{"compound": "RuRhAl2", "space_group": "Fm-3m", "method": "PBEsol", "average DOS within approximately ±0.2 eV of the Fermi level [states/eV per atom]": 0.288, "mean Fermi velocity ⟨vF⟩ [10⁵ m/s]": 7.902, "polycrystalline shear modulus in the Voigt-Reuss-Hill approximation [GPa]": 127.4, "polycrystalline Young's modulus (Hill) [GPa]": 320.0, "C11 [GPa]": 392.2, "C12 [GPa]": 130.9}
{"compound": "SiO2", "space_group": "Ima2", "system": "uniaxial [100] strain of +1.5%", "method": "PBEsol", "remark": "doubtful", "a-axis length [Å]": 9.977, "length of lattice vector b [Å]": 8.538, "average strain perpendicular to the loading direction [%]": -0.694}
{"compound": "YInAl2N4", "space_group": "Cm", "method": "PET-OMat-S (machine-learned potential)", "frequency of the lowest Γ-point optical mode (negative values denote imaginary frequencies) [cm^-1]": -187.1}
{"compound": "HfZrCSe", "space_group": "R3m", "system": "biaxial ε∥ = -1.2%, (0001) plane", "method": "PBEsol", "remark": "doubtful", "mean Fermi velocity ⟨vF⟩ [10⁵ m/s]": 5.296}
{"compound": "Ag2ZnGeH8", "space_group": "P3m1", "method": "r²SCAN", "average DOS within approximately ±0.4 eV of the Fermi level [states/eV per atom]": 0.096}
{"compound": "HfZrMoNb2N5", "space_group": "Imm2", "method": "PBE", "density [g/cm^3]": 9.251, "average nearest-neighbor distance [Å]": 2.191, "a-axis length [Å]": 3.129, "length of lattice vector b [Å]": 4.418, "unit cell dimension c [Å]": 16.14, "mean distance between the molybdenum site and the 6 closest atoms [Å]": 2.244}
{"compound": "YTiSi", "space_group": "P4/nmm", "method": "MACE-MPA-0 (machine-learned potential)", "frequency of the lowest Γ-point optical mode (negative values denote imaginary frequencies) [cm^-1]": 112.7}
{"compound": "Ir3Se8", "space_group": "R-3", "method": "r²SCAN", "remark": "doubtful", "average DOS within approximately ±0.4 eV of the Fermi level [states/eV per atom]": 0.282}
{"compound": "cristobalite-like GeSe2", "space_group": "I-42d", "system": "-2.4% uniaxial strain along [100], other dimensions held", "method": "r²SCAN", "remark": "doubtful: it includes the strain energy of another functional's geometry", "E_strained − E_unstrained [meV per atom]": 6.421}
{"compound": "YTiZr2", "space_group": "P3m1", "system": "biaxial ε∥ = -0.5%, (0001) plane", "method": "r²SCAN", "average DOS within approximately ±0.4 eV of the Fermi level [states/eV per atom]": 1.150}
{"compound": "Sc5NiSb3", "space_group": "P6_3/mcm", "method": "MACE-MPA-0 (machine-learned potential)", "polycrystalline shear modulus in the Voigt-Reuss-Hill approximation [GPa]": 37.70, "polycrystalline Young's modulus (Hill) [GPa]": 95.69, "C11 [GPa]": 140.1, "C12 [GPa]": 60.32, "C13 [GPa]": 33.81, "C33 [GPa]": 101.4}
{"compound": "ordered Hf0.125Zr0.875N", "space_group": "C2/m", "system": "biaxial ε∥ = -2.25%, (001) plane", "method": "PBEsol", "longest Zr–X distance (X = first-shell neighbor) [Å]": 2.280, "strain component in the direction normal to (001) [%]": 1.900}
{"compound": "RuCo", "space_group": "Pm-3m", "method": "RPBE", "average DOS within approximately ±0.2 eV of the Fermi level [states/eV per atom]": 1.630, "mean Fermi velocity ⟨vF⟩ [10⁵ m/s]": 3.300, "electron spin polarization in an energy window around EF [%]": -48.58, "highest spin magnetic moment among all atomic sites [Bohr magnetons]": 1.355}
{"compound": "ordered Hf0.25Ti0.75O2", "space_group": "C222", "method": "SevenNet-0+D3(BJ) (machine-learned potential)", "mean atomic volume [Å3/atom]": 12}
{"compound": "NiAuIn2", "space_group": "P2/m", "system": "biaxial ε∥ = -1.5%, (100) plane", "method": "PBE", "average DOS within approximately ±0.4 eV of the Fermi level [states/eV per atom]": 0.386, "direction-averaged in-plane stress σip (positive for tension) [GPa]": -1.698}
{"compound": "PdAg3", "space_group": "I4/mmm", "system": "uniaxial [001] strain of -1.5%", "method": "PBE", "calculated band gap [eV]": 0.0}
{"compound": "ZrCrN2", "space_group": "P4/mmm", "system": "biaxial ε∥ = +2.25%, (001) plane", "method": "LDA", "average DOS within approximately ±0.2 eV of the Fermi level [states/eV per atom]": 0.368, "mean Fermi velocity ⟨vF⟩ [10⁵ m/s]": 5.554, "electron spin polarization in an energy window around EF [%]": 28.80, "highest spin magnetic moment among all atomic sites [Bohr magnetons]": 2.938, "E_strained − E_unstrained [meV per atom]": 19.25, "direction-averaged in-plane stress σip (positive for tension) [GPa]": 12.37}
{"compound": "In2O3", "space_group": "P-3m1", "method": "PBE", "conduction-band effective mass [mₑ]": 0.11, "expt.": "In2O3 (Ia-3): electron mass 0.3 m_e (density-of-states)"}
{"compound": "ordered NbAs0.25P0.75", "space_group": "C2", "system": "biaxial ε∥ = +0.8%, (001) plane", "method": "PBEsol", "mean atomic volume [Å3/atom]": 16}
{"compound": "WHfTe4", "system": "ultrathin sheet", "method": "PBE", "formation energy from the elements [eV per atom]": -0.3}
{"compound": "W2TeO9", "space_group": "Cmmm", "system": "uniaxial [100] strain of -1.2%", "method": "HSE06@PBE", "calculated band gap [eV]": 2.3}
{"compound": "ordered Si0.875Ge0.125", "space_group": "P-43m", "method": "r²SCAN", "polycrystalline shear modulus in the Voigt-Reuss-Hill approximation [GPa]": 66.64, "polycrystalline Young's modulus (Hill) [GPa]": 161.9, "C11 [GPa]": 162.8, "C12 [GPa]": 60.58, "C44 [GPa]": 79.57}
{"compound": "W3TiSi5", "space_group": "Cm", "method": "LDA", "average DOS within approximately ±0.2 eV of the Fermi level [states/eV per atom]": 0.390}
{"compound": "hcp Ni", "space_group": "P63/mmc", "system": "+1.5% biaxial strain in the (0001) plane", "method": "EAM (force field)", "frequency of the lowest Γ-point optical mode (negative values denote imaginary frequencies) [cm^-1]": 149.4}